Simulation summary

beta-MgMoO4 (C2/m); r2SCAN; median optical excitation energy 7.866 eV
BeO (P42/mnm); r2SCAN; median optical excitation energy 15.11 eV
RbCsAu4As2 (F222); r2SCAN; median optical excitation energy 2.494 eV
S3SnSr2 (C2/c); r2SCAN; median optical excitation energy 4.705 eV